Simulation summary

With r2SCAN meta-GGA, we obtain for Si2 Th1 (P6/mmm) a density of states within about 0.4 eV of the Fermi energy of 0.540 states/eV per atom. Calculations on a neutral missing cadmium atom (site 6 of 6) in Cd6 S1 Se1 Te4 (P3m1) (36-site supercell) with DFT-LDA yield a computed widest gap in the density of states around E_F of 0.529 eV and a computed energy separation between the highest filled and lowest empty states of 0.000 eV. Calculations on a neutral Bi vacancy in Cs2Lu2Bi2S (I4/mmm) (35-atom cell, from the pure elements) with AM05 (remark: doubtful: it includes the strain energy of another functional's geometry) yield a defect formation energy of 2.0 eV. Calculations on Cs2 Pb2 S1 Te2 (C2/m) with HSE06 hybrid DFT yield a shortest interatomic distance of 2.720 angstrom. Calculations on the (001) surface of NaH (Fm-3m) (9.6 Å film) with r2SCAN meta-GGA yield a slab thickness d between the centres of the outermost atoms of 7.213 angstrom and a shortest interatomic distance of 2.388 angstrom. With r2SCAN meta-GGA, we obtain for the (11-20) face of C2 Ge1 V4 Zn1 (P-6m2) (thickness t = 5.9 Å) a γ_surf of 2.6 J m-2. With PET-OMAD-S (machine-learned potential), we obtain for a neutral zinc-on-indium antisite in In2 Rh2 Zn1 (P4/mbm) (30-atom supercell, referenced to the pure elements) a defect formation energy of 0.3 eV. Calculations on CsSnBiI5Br (Cc) with r2SCAN meta-GGA yield an average electron effective mass of 0.50 m0. With HSE12, we obtain for substitutional fluorine on the oxygen site (next to 1 Cr) in Cr1 In2 O8 Sb1 (Cmmm) (1 in every 16 substituted) a computed energy separation between the highest filled and lowest empty states of 1.992 eV, a total spin moment m_s of the cell of 3 Bohr magnetons and a maximum spin magnetic moment on a single atom of 2.062 Bohr magnetons. Calculations on the (001) surface of ZrNbNiSi2 (C2/m) (8.2 Å film) with HSE06 hybrid DFT (remark: doubtful: it includes the strain energy of another functional's geometry) yield a γ_surf of 2.1 J m-2. Calculations on the (100) face of Au8 Rh1 (I4/mmm) (thickness t = 8.6 Å) with DFT (PBEsol) (remark: doubtful) yield a density of states within about 0.2 eV of the Fermi energy of 0.441 states/eV per atom. With HSE06 hybrid DFT, we obtain for La1 Pt2 Zn2 (I4/mmm) a density of states within about 0.4 eV of the Fermi energy of 0.372 states/eV per atom. Calculations on SrLaCo (Cmcm) with MACE-MPA-0 (machine-learned potential) (remark: doubtful: it relaxed to a cell whose proportions differ from the given one's by over 8%) yield an average volume per atom of 33 Å³/atom. With PET-OMAD-S (machine-learned potential), we obtain for Cd2Hg2Zn4Se5S3 (Pm) a maximum phonon frequency at Γ (simulation cell) of 304.8 cm⁻¹ and an alloy formation enthalpy from the R3m parent compounds CdHgZn2S4 and CdHgZn2Se4 of 7.200 meV/atom. With r2SCAN meta-GGA, we obtain for the (110) face of Al2 Co1 Ni2 Pt1 (P4mm) (thickness t = 8.0 Å) (remark: doubtful) a γ_surf of 1.8 J m-2. With revTPSS, we obtain for a neutral Ag vacancy (site 1 of 2) in MgAg2MnO4 (P2/m) (32-atom cell) a computed widest gap in the density of states around E_F of 0.578 eV and a computed energy separation between the highest filled and lowest empty states of 0.000 eV.